Calculated properties

gas-phase reaction AsH2Cl → AsH + HCl by r²SCAN-D4//PBE0-D3(BJ) (remark: not checked against measurements; the products need a change of spin) -> single-step enthalpy barrier at 298 K 215.5 kJ/mol
abstraction reaction RuCl₄ + SiH₃ → RuCl₃ + SiH₃Cl in the gas phase by PBE0-D3(BJ)//ωB97X-D3(BJ) (remark: the same calculation in ωB97M-V missed its lab check on activation energies; a ground state's spin is unsure) -> enthalpy barrier at 298 K with respect to the free reactants on the doublet potential energy surface -14.3 kJ/mol
gas-phase reaction Al(CH3)3 + Si(OCH3)(OSiH3)3 → Al(OSi(OSiH3)3)(CH3)2 + C2H6, second reactant: a molecular model of a methoxy group; surface modeled: silica by PBE0-D3(BJ)//ωB97X-D3(BJ) (remark: not checked against measurements) -> enthalpy of activation at 298 K (singlet pathway, from separated reactants) 160.0 kJ/mol
gas-phase reaction SiPh(OMe)3 + NH3 → SiPh(NH2)(OMe)2 + MeOH by CCSD(T)//PBE0-D3(BJ) (remark: not checked against measurements; the barrier from the reactants' complex may be much higher) -> single-step enthalpy of the transition state relative to separated reactants at 298 K 124.8 kJ/mol
the gas-phase abstraction Ru(C6H6)(chd) + H → Ru(cyclo[CH2CHCHCHCHCH])(C6H6) + H2, chd: 1,3-cyclohexadiene by PBE0-D3(BJ)//ωB97X-D3(BJ) (remark: the same calculation in ωB97M-V missed its lab check on activation energies) -> enthalpy barrier at 298 K with respect to the free reactants on the doublet potential energy surface -0.4 kJ/mol
gas-phase reaction TiEt4 + HF → TiEt3F + C2H6 by ωB97M(2)//ωB97M-V (remark: not checked against measurements; the reactants first form a complex; the barrier from the reactants' complex may be much higher) -> single-step enthalpy of the transition state relative to separated reactants at 298 K -13.2 kJ/mol
gas-phase reaction SiH(NMe2)3 + HF → SiHF(NMe2)2 + HNMe2 by CCSD(T)//PBE0-D3(BJ) (remark: not checked against measurements; the barrier from the reactants' complex may be much higher) -> single-step enthalpy of the transition state relative to separated reactants at 298 K 9.6 kJ/mol
gas-phase reaction Hf(MeCp)Et3 → Hf(MeCp)HEt2 + C2H4 by ωB97M(2)//ωB97M-V (remark: not checked against measurements; the saddle lies below the separated products) -> single-step enthalpy barrier at 298 K 103.8 kJ/mol
gas-phase reaction ZnCl(NHtBu) → ZnCl(NH2) + Me2C=CH2 by r²SCAN-D4//PBE0-D3(BJ) (remark: not checked against measurements) -> single-step enthalpy barrier at 298 K 254.5 kJ/mol
the gas-phase reaction Hf(N(CH3)2)3Cp + HOSiH2OSiH2OH → Hf(OSiH2OSiH2OH)(N(CH3)2)2Cp + HN(CH3)2, second reactant: a molecular model of a pair of neighbouring silanols; surface modeled: silica by PW6B95-D3(BJ)//ωB97X-D3(BJ) (remark: not checked against measurements; a proton relay through the neighboring OH wasn't searched, and can be far lower) -> enthalpy of activation at 298 K (singlet pathway, from separated reactants) -52.1 kJ/mol
the gas-phase protolysis Pt(MeCp)(CH3)3 + N2H4 → Pt(NH2NH)(MeCp)(CH3)2 + CH4 by PW6B95-D3(BJ)//ωB97X-D3(BJ) (remark: the same calculation in ωB97M-V missed its lab check on activation energies) -> enthalpy of activation at 298 K (singlet pathway, from separated reactants) 178.5 kJ/mol
gas-phase reaction Ag(dmap) + H2O → Ag(OH) + Hdmap, dmap: 1-dimethylamino-2-propoxo by CCSD(T)//PBE0-D3(BJ) (remark: not checked against measurements; the saddle lies below the separated products; the reactants first form a complex; the barrier from the reactants' complex may be much higher) -> single-step enthalpy of the transition state relative to separated reactants at 298 K -61.9 kJ/mol
the gas-phase reaction Ga(OtBu) → Ga(OH) + Me2C=CH2 by r²SCAN-D4//PBE0-D3(BJ) (remark: not checked against measurements) -> single-step enthalpy barrier at 298 K 231.9 kJ/mol
gas-phase reaction ScH3 + NH3 → ScH2(NH2) + H2 by r²SCAN-D4//PBE0-D3(BJ) (remark: not checked against measurements; the reactants first form a complex; the barrier from the reactants' complex may be much higher) -> single-step enthalpy of the transition state relative to separated reactants at 298 K -98.7 kJ/mol
gas-phase reaction MoOF4 + HOSiH2OSiH2OH → Mo(OSiH2OSiH2OH)(OH)F4, path: proton relay through the neighboring OH; second reactant: a molecular model of a pair of neighbouring silanols; surface modeled: silica by ωB97M-V//ωB97X-D3(BJ) (remark: not checked against measurements; the direct proton transfer may be lower) -> enthalpy of activation at 298 K (singlet pathway, from separated reactants) 48.6 kJ/mol
gas-phase reaction Ru(EtCp)2 + Si(OH)(NH2)3 → Ru(OSi(NH2)3)(EtCp) + EtCpH, second reactant: a molecular model of a silanol on nitride; surface modeled: silicon nitride; EtCpH: 1-ethylcyclopentadiene by ωB97M-V//ωB97X-D3(BJ) (remark: not checked against measurements; the saddle lies below the separated products; another of the model's groups binds in the highest saddle, which may lie too low; part of the path wasn't followed, so the barrier may be higher) -> enthalpy of activation at 298 K (singlet pathway, from separated reactants) 165.2 kJ/mol
gas-phase reaction Al(EtCp)(CH3)2 → Al(cyclo[C(CH2CH2)CHCHCHCH])(CH3) + CH4 by rev-vdW-DF2//PBE0-D3(BJ) (remark: the same calculation in ωB97M-V missed its lab check on main-group barriers) -> single-step activation enthalpy at 298 K 179.5 kJ/mol
metathesis reaction SiBr₄ + Al(CH₃)₂Cl → SiBr₃Cl + Al(CH₃)₂Br in the gas phase by r²SCAN-D4//ωB97X-D3(BJ) (remark: not checked against measurements) -> enthalpy of activation at 298 K (singlet pathway, from separated reactants) 58.7 kJ/mol
gas-phase reaction Zr(NMe2)3(NEt2) → Zr(NHEt)(NMe2)3 + C2H4 by r²SCAN-D4//PBE0-D3(BJ) (remark: not checked against measurements) -> single-step enthalpy barrier at 298 K 260.3 kJ/mol
gas-phase reaction Al(CH3CH(CH3)O)(CH3)2 + Si(CH3)(OSiH3)3 → Al(CH3)3 + Si(OSiH3)3(OCH(CH3)2), second reactant: a molecular model of a methyl; surface modeled: a low-k organosilicate by ωB97M-V//ωB97X-D3(BJ) (remark: not checked against measurements; another of the model's groups binds in the highest saddle, which may lie too low) -> enthalpy of activation at 298 K (singlet pathway, from separated reactants) 44.8 kJ/mol
gas-phase reaction SiMe3(OEt) + HF → SiMe2F(OEt) + CH4 by r²SCAN-D4//PBE0-D3(BJ) (remark: not checked against measurements; the barrier from the reactants' complex may be much higher) -> single-step enthalpy of the transition state relative to separated reactants at 298 K 108.5 kJ/mol
gas-phase reaction Bi(NEtMe)3 → BiH(NEtMe)2 + MeN=CHMe by ωB97M(2)//PBE0-D3(BJ) (remark: not checked against measurements) -> single-step enthalpy barrier at 298 K 193.9 kJ/mol
gas-phase reaction Zr(N(CH3)2)4 + HOSiH2OSiH2OH → Zr(OSiH2OSiH2OH)(N(CH3)2)3 + HN(CH3)2, path: proton relay through the neighboring OH; second reactant: a molecular model of a pair of neighbouring silanols; surface modeled: silica by ωB97M-V//ωB97X-D3(BJ) (remark: not checked against measurements; the direct proton transfer may be lower) -> enthalpy of activation at 298 K (singlet pathway, from separated reactants) -73.0 kJ/mol
gas-phase protolysis WH2Cp2 + CH3OH → WH(CH3O)Cp2 + H2 by PBE0-D3(BJ)//ωB97X-D3(BJ) (remark: the same calculation in ωB97M-V missed its lab check on activation energies) -> enthalpy of activation at 298 K (singlet pathway, from separated reactants) 218.3 kJ/mol
gas-phase reaction Al(iPr-amd)Cl2 → AlHCl2 + CH3CH(CH3)NC(CH3)NC(CH3)CH3, iPr-amd: N,N'-diisopropylacetamidinate by ωB97M-V//PBE0-D3(BJ) in PySCF (remark: this method missed its lab check on main-group barriers; the saddle lies below the separated products; a bond opens before this saddle, over an unknown barrier) -> single-step activation enthalpy at 298 K 187.0 kJ/mol
gas-phase reaction SiCl3(NHiPr) → SiHCl3 + HN=CMe2 by ωB97M-V//PBE0-D3(BJ) (remark: not checked against measurements) -> single-step enthalpy barrier at 298 K 278.8 kJ/mol, single-step barrier height in Gibbs free energy at 298 K and 1 bar 282 kJ/mol, single-step barrier height in Gibbs free energy at 500 K and 1 bar 284 kJ/mol, single-step barrier height in Gibbs free energy at 700 K and 1 bar 286 kJ/mol
gas-phase reaction Al(CH3CH(CH2)CH3)2Cp → Al(CH3CH(CH2)CH3)(CH3)Cp + CH3CHCH2 by r²SCAN+rVV10//PBE0-D3(BJ) (remark: the same calculation in ωB97M-V missed its lab check on main-group barriers; a bond opens before this saddle, over an unknown barrier) -> single-step activation enthalpy at 298 K 157.2 kJ/mol
gas-phase reaction CoCp(CO) + HOSiH2OSiH2OH → CoH(OSiH2OSiH2OH)Cp(CO), second reactant: a molecular model of a pair of neighbouring silanols; surface modeled: silica by PBE0-D3(BJ)//ωB97X-D3(BJ) (remark: not checked against measurements; a proton relay through the neighboring OH wasn't searched, and can be far lower) -> ΔH‡(298 K) relative to separated reactants on the triplet surface 111.1 kJ/mol
gas-phase reaction BCl2(OtBu) → BCl2(OH) + Me2C=CH2 by ωB97M(2)//PBE0-D3(BJ) (remark: not checked against measurements) -> single-step enthalpy barrier at 298 K 199.2 kJ/mol
gas-phase reaction SiH3(NEt2) → SiH2 + HNEt2 by ωB97M(2)//PBE0-D3(BJ) (remark: not checked against measurements) -> single-step enthalpy barrier at 298 K 275.2 kJ/mol
the gas-phase reaction Al(N(CH3)2)2(EtCp) → Al(cyclo[C(CH2CH2)CHCHCHCH])(N(CH3)2) + HN(CH3)2 by ωB97M-V//PBE0-D3(BJ) (remark: this method missed its lab check on main-group barriers; a bond opens before this saddle, over an unknown barrier) -> single-step activation enthalpy at 298 K 163.0 kJ/mol
the gas-phase oxidative addition Ru(CO)3 + CH3OH → RuH(CH3O)(CO)3 by ωB97M-V//ωB97X-D3(BJ) (remark: this method missed its lab check on activation energies) -> enthalpy of activation at 298 K (singlet pathway, from separated reactants) -13.7 kJ/mol